Simulation summary

HSE predicts that Mg_In (site 4 of 4) in In2O5Si (P-1, No. 2) (substituted fraction x = 1/8) has a calculated width of the largest electronic gap close to EF of 3.853 eV, a calculated electronic gap between occupied and empty levels of 0.240 eV, a total magnetic moment per cell of 1 μ_B and a maximum spin magnetic moment on a single atom of 0.421 μ_B.